TaLuS₂Se₂ in Pm
functional: r²SCAN+D3(BJ)
average of the 5 shortest interatomic distances from the Lu site: 2.680 Å